Crystal; Symmetry; Case; Functional; Calculated energy gap [eV]
GaMo₄Se₄S₄; Cm; under uniaxial strain of -1.5% in the [001] direction; PBEsol; 0.0
Al₂Ta₃Ti₃C₄; P3̄m1; [11̄00], [0001] shear strain component = +3%; LDA; 0.0